When an ordered monolayer of the phosphonic acid C11H25O3P (R-PO(OH)2 → RPO3H* + ½ H2, R = undecyl) on clean Rh(111) (1-molecule cell, 3.22 molecules/nm²) is calculated with rev-vdW-DF2 (remark: this kind of calculation missed its lab check; such tilts were far too large), the chain tilt with respect to the substrate normal is 53 degrees.